Calculated properties

monoclinic Hf₂S₇SeZr₂ (space group Cm) (2 GPa) was studied in SG4, where its atomic volume equals 21.7 A^3/atom.

Within DFT-PBEsol, rhombohedral Ge₃Pt₂Se₅ (space group R-3m) (12 GPa) is found to have an atomic volume of 17.5 A^3/atom.